DFT results

Within rev-vdW-DF2, the reaction Ni(tmeda)Cl2(g) + 3 SiH3N(CH3)2(g) → NiSi2(s) + tmeda(g) + 3 CH3NCH2(g) + SiCl2(g) + 6 H2(g) (tmeda: tetramethylethylenediamine) (remark: this method missed its lab check, putting depositions too far uphill) is found to have an electronic reaction energy ΔE_r of 3.47 eV, a reaction free energy ΔG(T = 200 °C, p_i = 1 bar for each gas) of -1.79 eV, a reaction free energy ΔG(T = 300 °C, p_i = 1 bar for each gas) of -2.70 eV and a reaction free energy ΔG(T = 400 °C, p_i = 1 bar for each gas) of -3.63 eV.
Within rev-vdW-DF2, the reaction NiCp(NO)(g) + 5/2 N2H4(g) → Ni(s) + 5 HCN(g) + 5 H2(g) + NO(g) (remark: this method missed its lab check, putting depositions too far uphill) is found to have an electronic reaction energy ΔE_r of 6.34 eV, a reaction free energy ΔG(T = 200 °C, p_i = 1 bar for each gas) of -0.23 eV, a reaction free energy ΔG(T = 300 °C, p_i = 1 bar for each gas) of -1.30 eV and a reaction free energy ΔG(T = 400 °C, p_i = 1 bar for each gas) of -2.38 eV.
the reaction 9 Cu(dmap)2(g) + 15 [AlH(CH3)2]2(g) → Cu9Al4(s) + 18 Al(dmap)(CH3)2(g) + 8 Al(CH3)3(g) + 15 H2(g) (dmap: 1-dimethylamino-2-propoxide) was studied in optB88-vdW//rev-vdW-DF2 (remark: this method missed its lab check, putting depositions too far uphill), where its electronic reaction energy ΔE_r equals -35.15 eV, its reaction free energy ΔG(T = 200 °C, p_i = 1 bar for each gas) equals -45.58 eV, its reaction free energy ΔG(T = 300 °C, p_i = 1 bar for each gas) equals -47.62 eV and its reaction free energy ΔG(T = 400 °C, p_i = 1 bar for each gas) equals -49.68 eV.
the reaction Cu(hfac)(cod)(g) + 1/2 chd(g) → Cu(s) + Hhfac(g) + cod(g) + 1/2 C6H6(g) (Hhfac: hexafluoroacetylacetone (enol), chd: 1,3-cyclohexadiene, cod: 1,5-cyclooctadiene, hfac: hexafluoroacetylacetonate) was studied in optB88-vdW//rev-vdW-DF2 (remark: this method missed its lab check, putting depositions too far uphill), where its electronic reaction energy ΔE_r equals -0.01 eV, its reaction free energy ΔG(T = 200 °C, p_i = 1 bar for each gas) equals -0.85 eV, its reaction free energy ΔG(T = 300 °C, p_i = 1 bar for each gas) equals -1.01 eV and its reaction free energy ΔG(T = 400 °C, p_i = 1 bar for each gas) equals -1.17 eV.
the reaction Ir(hfac)(CO)2(g) + 5/2 H2(g) → Ir(s) + 2 CF3CHO(g) + 2 CO(g) + CH4(g) (hfac: hexafluoroacetylacetonate) was studied in rev-vdW-DF2 (remark: this method missed its lab check, putting depositions too far uphill), where its electronic reaction energy ΔE_r equals 0.93 eV, its reaction free energy ΔG(T = 200 °C, p_i = 1 bar for each gas) equals -0.50 eV, its reaction free energy ΔG(T = 300 °C, p_i = 1 bar for each gas) equals -0.83 eV and its reaction free energy ΔG(T = 400 °C, p_i = 1 bar for each gas) equals -1.15 eV.
the reaction Ru(tmm)(CO)3(g) + 26/9 O3(g) → Ru(s) + 4 CO2(g) + 3 CO(g) + 7/3 H2(g) + 2/3 H2O(g) (tmm: trimethylenemethane) was studied in r2SCAN+rVV10//rev-vdW-DF2 (remark: this method missed its lab check, putting depositions too far uphill), where its electronic reaction energy ΔE_r equals -19.77 eV, its reaction free energy ΔG(T = 200 °C, p_i = 1 bar for each gas) equals -24.10 eV, its reaction free energy ΔG(T = 300 °C, p_i = 1 bar for each gas) equals -24.91 eV and its reaction free energy ΔG(T = 400 °C, p_i = 1 bar for each gas) equals -25.71 eV.
the reaction W((CH3)3CN)2(N(CH3)2)2(g) + 12 O3(g) → W(s) + 12 CO(g) + 15 H2(g) + 2 N2(g) + 12 O2(g) was studied in optB88-vdW//rev-vdW-DF2 (remark: this method missed its lab check, putting depositions too far uphill), where its electronic reaction energy ΔE_r equals -19.99 eV, its reaction free energy ΔG(T = 200 °C, p_i = 1 bar for each gas) equals -42.24 eV, its reaction free energy ΔG(T = 300 °C, p_i = 1 bar for each gas) equals -46.13 eV and its reaction free energy ΔG(T = 400 °C, p_i = 1 bar for each gas) equals -50.02 eV.
the reaction Mo((CH3)3CN)2(N(CH3)2)2(g) + Si2H6(g) → MoSi2(s) + 2 (CH3)3CNH2(g) + 2 CH3NCH2(g) + 2 H2(g) was studied in r2SCAN+rVV10//rev-vdW-DF2 (remark: this method missed its lab check, putting depositions too far uphill), where its electronic reaction energy ΔE_r equals -1.12 eV, its reaction free energy ΔG(T = 200 °C, p_i = 1 bar for each gas) equals -3.61 eV, its reaction free energy ΔG(T = 300 °C, p_i = 1 bar for each gas) equals -4.12 eV and its reaction free energy ΔG(T = 400 °C, p_i = 1 bar for each gas) equals -4.62 eV.
Within optB88-vdW//rev-vdW-DF2, the reaction Sc(N(CH3)2)3(g) + SiH4(g) → ScSi(s) + CH3NCH2(g) + 2 HCN(g) + 7/2 H2(g) + 2 CH4(g) (remark: this method missed its lab check, putting depositions too far uphill) is found to have an electronic reaction energy ΔE_r of 2.88 eV, a reaction free energy ΔG(T = 200 °C, p_i = 1 bar for each gas) of -1.90 eV, a reaction free energy ΔG(T = 300 °C, p_i = 1 bar for each gas) of -2.75 eV and a reaction free energy ΔG(T = 400 °C, p_i = 1 bar for each gas) of -3.61 eV.
solid molybdenum formation via MoBr4(g) + 3/2 H2(g) → Mo(s) + 1/2 Br2(g) + 3 HBr(g) was studied in optB88-vdW//rev-vdW-DF2 (remark: this method missed its lab check, putting depositions too far uphill), where its electronic reaction energy ΔE_r equals 1.58 eV, its reaction free energy ΔG(T = 200 °C, p_i = 1 bar for each gas) equals 0.97 eV, its reaction free energy ΔG(T = 300 °C, p_i = 1 bar for each gas) equals 0.85 eV and its reaction free energy ΔG(T = 400 °C, p_i = 1 bar for each gas) equals 0.74 eV.
Within optB88-vdW//rev-vdW-DF2, the reaction Ta(N(CH3)2)5(g) + 2 SiH3N(CH3)2(g) → TaSi2(s) + 7 CH3NCH2(g) + 13/2 H2(g) (remark: this method missed its lab check, putting depositions too far uphill) is found to have an electronic reaction energy ΔE_r of 8.77 eV, a reaction free energy ΔG(T = 200 °C, p_i = 1 bar for each gas) of 0.39 eV, a reaction free energy ΔG(T = 300 °C, p_i = 1 bar for each gas) of -1.07 eV and a reaction free energy ΔG(T = 400 °C, p_i = 1 bar for each gas) of -2.55 eV.
HfF4(g) + 4 SiH2Cl2(g) → HfSi2(s) + 2 SiF2(g) + 8 HCl(g) was studied in RPBE//rev-vdW-DF2 (remark: this method missed its lab check, putting depositions too far uphill), where its electronic reaction energy ΔE_r equals 8.79 eV, its reaction free energy ΔG(T = 200 °C, p_i = 1 bar for each gas) equals 5.54 eV, its reaction free energy ΔG(T = 300 °C, p_i = 1 bar for each gas) equals 4.91 eV and its reaction free energy ΔG(T = 400 °C, p_i = 1 bar for each gas) equals 4.28 eV.